{"compound": "gas-phase dissociation CoCp(C2H4)2⁻ → Co(C2H4)2 + Cp⁻", "method": "ωB97M-V//ωB97X-D3(BJ)", "remark": "not checked against measurements; the double hybrid and the other functionals disagree; spin-contaminated", "energy change on dissociation at 0 K [eV]": 1.39}
{"compound": "Pd", "space_group": "Fm-3m, No. 225", "system": "ISF lying in the (111) plane, biaxially stretched by 2% in the plane", "method": "LDA on r²SCAN geometries", "remark": "not checked against measurements", "planar fault energy [mJ/m²]": 202}
{"compound": "amorphous In-Ga-Zn-O (In:Ga:Zn = 4:1:1)", "system": "O atom (bonded to 2 In, 1 Ga and 1 Zn; 3.52 Å from the defect) at an O vacancy holding one H (charge -1; as H on metal; the missing O was bonded to 3 In and 1 Zn; nearest metals Ga at 1.7 Å, In at 1.7 Å, In at 2.5 Å, In at 2.9 Å and Zn at 3.2 Å)", "method": "HSE06 on r²SCAN geometries", "remark": "such values missed their lab check; a learned potential made the glass; metals trap two of the electrons, and in HSE06 such forms are almost never as stable as charge +1", "¹⁷O quadrupole coupling constant (C_Q) [MHz]": -2.44}
{"compound": "Co substituting for Ru at the Σ3 (112)[1-10] symmetric tilt grain boundary in CsCl-type RuAl", "system": "with 2.29 solute atoms per square nanometre", "method": "DFT (r2SCAN)", "shortest Co–Ru interatomic distance [angstrom]": 2.48, "shortest Co–Al interatomic distance [angstrom]": 2.56, "Q_Bader of solute Co [e]": -0.34, "change in grain boundary normal expansion with respect to the clean boundary [angstrom]": -0.02}
{"compound": "TS geometry for migration of atomic boron into the CoSi2(111) surface terminated by Si", "system": "B coverage 2.0 atoms/nm², between the most stable surface site and the most stable subsurface site up to 2.58 Å deep", "method": "rev-vdW-DF2", "h_B above the clean-surface top atomic plane [angstrom]": -1.66, "minimum B–Si interatomic distance [angstrom]": 1.91, "minimum B–Co interatomic distance [angstrom]": 2.06, "B Bader charge [e]": -0.99}
{"compound": "c-Si", "system": "substitutional Na atom (Na(Si))", "method": "DFT (r2SCAN)", "remark": "the spin is unsure", "number of unpaired electrons (q = 0)": 1, "local magnetic moment on the Na atom in charge state 0, within its PAW sphere [μB]": 0.00}
{"compound": "cubic In2O3", "system": "Na at the In position (Na(In)), charge -1, spin 1/2, on the In site with 6 O at a mean 2.18 Å, about C1 symmetry, nucleus: Na with 6 O at 2.29 to 2.48 Å, part of the defect, 2.48 Å from the atom with the most spin", "method": "DD-PBE0 on HSE06 geometries", "remark": "this charge is never the stable one; the isotropic part lacks core polarization", "isotropic hyperfine constant A_iso of ²³Na [MHz]": -3.63, "anisotropic ²³Na hyperfine constant b (A∥ = a + 2b) [MHz]": 1.72}
{"compound": "wet-etch step in which aqueous NH2OH, reacting through its O, breaks the Ga-O bond of Ga(OH)2(H2O)-OGa(OH)2(H2O) (cluster model for Ga2O3)", "system": "3 additional explicit waters, etchant concentration 1 mol L⁻¹, via initial coordination of the entering ligand to the metal, not the lowest route located", "method": "ωB97M-V/SMD//B3LYP-D4", "remark": "this method missed its lab check; the metal has fewer neighbors than in many solids, so may react far more easily than its film; the metal may hold too few waters; ωB97M-V's barriers on metals are below measured ones; forms with a further bridge, which can be much lower, were left out", "ΔG‡(25 °C, largest rise from reactants or any earlier minimum) [kJ mol⁻¹]": 42.2}
{"compound": "free-standing HfO2 slab (parent phase: polar orthorhombic Pca21, orientation: (001), cation layers: 6)", "system": "polar axis c, with 1 × (O²⁻ added on the positive face and O²⁻ taken off on the negative face) per 26 Å² cell, faces named by its polarization as cut", "method": "one-shot HSE06 on r²SCAN+rVV10 orbitals and geometries", "remark": "not checked against measurements", "total energy of the corresponding bulk phase relative to the bulk m-phase (P21/c) [meV per cation]": 71.9}
{"compound": "step from cyclo[C(CHCH3)CHCHCHCH]* and O* (initial state) to cyclo[C(CHCH2)CHCHCHCH]* and OH* (final state) on the Ru(0001) facet", "method": "rev-vdW-DF2", "C–H distance in the transition state, breaking bond [angstrom]": 1.43, "r(H···O) of the newly forming bond in the transition structure [angstrom]": 1.30, "modulus of the imaginary harmonic frequency of the transition structure on a rigid slab [cm⁻¹]": 1481, "net adsorbate charge at the transition state from Bader analysis [e]": -1.17, "ZPE correction to the forward barrier [eV]": -0.16}
{"compound": "gaseous WOCl3(NCMe)", "system": "name: (acetonitrile)trichlorooxotungsten", "method": "ωB97M-V//ωB97X-D3(BJ)", "remark": "not checked against measurements", "IE_ad [eV]": 7.66}
{"compound": "Mo(N(CH3)2)4 adsorbed on Mo(110) precovered with 4.6 O per nm²", "system": "1.75 nm² cell", "method": "rev-vdW-DF2", "net Bader charge of the adsorbate [e]": -0.37, "adsorption-induced work function shift Δφ [eV]": -1.40, "maximum harmonic vibrational wavenumber of the adsorbate [cm⁻¹]": 3106}